Formula	Functional	Shortest interfacial contact distance [Å]	Interfacial dipole [eV]
Nb$_3$Au (100)/MgGeP$_2$ (001)	r2SCAN+rVV10	2.39	-0.0284